Crystal, Functional, Energy relative to the starting structure [eV]
"Si: the Si(001) surface with 1 Ge and 2 Si added, structure c05d9b", PBEsol, -0.44